First-principles data

As1 La2 Te1 (R3m) | SevenNet-0 (machine-learned potential) | elastic constant C44: 27.83 GPa | Poisson's ratio (Hill average): 0.316 | longitudinal speed of sound in a polycrystal: 3.575 km/s | transverse speed of sound in a polycrystal: 1.853 km/s | elastic Debye temperature: 193.5 K
Pd1 V2 (P4/nmm) | PET-OMat-S (machine-learned potential) | elastic constant C44: 48.01 GPa | Poisson's ratio (Hill average): 0.382 | longitudinal speed of sound in a polycrystal: 5.332 km/s | transverse speed of sound in a polycrystal: 2.333 km/s | elastic Debye temperature: 324.8 K
Cr1 H5 K2 (P4/mmm) | DFT-PBEsol (remark: not the ground state) | elastic constant C44: 14.81 GPa | highest zone-centre vibration of the computed cell: 1544 cm⁻¹ | largest spin moment on one atom: 2.248 μB | Poisson's ratio (Hill average): 0.220 | longitudinal speed of sound in a polycrystal: 4.842 km/s | transverse speed of sound in a polycrystal: 2.902 km/s
V3GaC2 (P63/mmc) | PET-OMAD-S (machine-learned potential) | elastic constant C44: 144.7 GPa | Poisson's ratio (Hill average): 0.240 | longitudinal speed of sound in a polycrystal: 7.426 km/s | transverse speed of sound in a polycrystal: 4.345 km/s | elastic Debye temperature: 652.0 K
Sc2 Te1 (I4/mmm) | PET-OMat-S (machine-learned potential) | elastic constant C44: 29.58 GPa | Poisson's ratio (Hill average): 0.299 | longitudinal speed of sound in a polycrystal: 4.568 km/s | transverse speed of sound in a polycrystal: 2.446 km/s | elastic Debye temperature: 286.5 K
Na1 S2 Sb1 (R3m) | PET-OMAD-S (machine-learned potential) | elastic constant C44: 10.49 GPa | Poisson's ratio (Hill average): 0.306 | longitudinal speed of sound in a polycrystal: 4.237 km/s | transverse speed of sound in a polycrystal: 2.238 km/s | elastic Debye temperature: 262.6 K
Cu1 Ga1 La1 Ni1 (R3m) | MACE-MPA-0 (machine-learned potential) | elastic constant C44: 22.54 GPa | Poisson's ratio (Hill average): 0.327 | longitudinal speed of sound in a polycrystal: 3.933 km/s | transverse speed of sound in a polycrystal: 1.993 km/s | elastic Debye temperature: 248.7 K
RuRhPt2 (P4/mmm) | PET-OMAD-S (machine-learned potential) | elastic constant C44: 178.3 GPa | Poisson's ratio (Hill average): 0.284 | longitudinal speed of sound in a polycrystal: 5.285 km/s | transverse speed of sound in a polycrystal: 2.903 km/s | elastic Debye temperature: 398.4 K
Nb2 Ni1 (I4/mcm) | SevenNet-0 (machine-learned potential) | elastic constant C44: 34.67 GPa | Poisson's ratio (Hill average): 0.431 | longitudinal speed of sound in a polycrystal: 5.352 km/s | transverse speed of sound in a polycrystal: 1.862 km/s | elastic Debye temperature: 250.7 K
ordered Cd0.4Zn0.6S0.8Te0.2 (R3m) | DFT-PBEsol | elastic constant C44: 12.56 GPa | Poisson's ratio (Hill average): 0.360 | longitudinal speed of sound in a polycrystal: 4.215 km/s | transverse speed of sound in a polycrystal: 1.972 km/s | elastic Debye temperature: 232.9 K
Sn7Si3 (R3m) | PET-OMAD-S (machine-learned potential) | elastic constant C44: 16.30 GPa | Poisson's ratio (Hill average): 0.320 | Vickers hardness (empirical estimate): 3.009 GPa | longitudinal speed of sound in a polycrystal: 3.850 km/s | transverse speed of sound in a polycrystal: 1.979 km/s | elastic Debye temperature: 212.7 K
NiPdAu2In8 (I4/mmm) | MACE-MPA-0 (machine-learned potential) | elastic constant C44: 24.82 GPa | Poisson's ratio (Hill average): 0.334 | longitudinal speed of sound in a polycrystal: 3.215 km/s | transverse speed of sound in a polycrystal: 1.604 km/s | elastic Debye temperature: 188.3 K
ordered Sn1.5Si1.5N4 (R-3m) | MACE-MPA-0 (machine-learned potential) | elastic constant C44: 92.15 GPa | Poisson's ratio (Hill average): 0.268 | Vickers hardness (empirical estimate): 16.29 GPa | longitudinal speed of sound in a polycrystal: 7.506 km/s | transverse speed of sound in a polycrystal: 4.229 km/s | elastic Debye temperature: 632.4 K
As2 In3 P1 (I-4m2) | PET-OMAD-S (machine-learned potential) | elastic constant C44: 35.82 GPa | Poisson's ratio (Hill average): 0.294 | Vickers hardness (empirical estimate): 4.027 GPa | longitudinal speed of sound in a polycrystal: 4.143 km/s | transverse speed of sound in a polycrystal: 2.237 km/s | elastic Debye temperature: 246.9 K
Ge4 Pb1 Si3 (R3m) | PET-OMAD-S (machine-learned potential) | elastic constant C44: 26.02 GPa | Poisson's ratio (Hill average): 0.297 | longitudinal speed of sound in a polycrystal: 4.492 km/s | transverse speed of sound in a polycrystal: 2.414 km/s | elastic Debye temperature: 280.3 K
Al2 In1 Pt9 (P-3m1) | PET-OMat-S (machine-learned potential) | elastic constant C44: 56.13 GPa | Poisson's ratio (Hill average): 0.353 | longitudinal speed of sound in a polycrystal: 4.113 km/s | transverse speed of sound in a polycrystal: 1.959 km/s | elastic Debye temperature: 262.6 K